{"formula": "F-substituted m-HfO2(-111), initially bare, with 0.8 O per nm² removed and 2 F added for each", "case": "simulation cell with a 1.31 nm² cross-section parallel to the surface", "xc": "r2SCAN+rVV10", "avg. Bader partial charge prior to modification, surface Hf binding 1 added F [e]": 2.69, "post-modification mean Bader charge of surface Hf bound to 1 added F [e]": 2.74, "average backbond length to O before the modification for surface Hf bound to 1 of the added F (intact backbonds only) [angstrom]": 2.158, "mean bond distance from surface Hf carrying 1 added F to its back-bonded O neighbors, intact bonds, after modification [angstrom]": 2.141}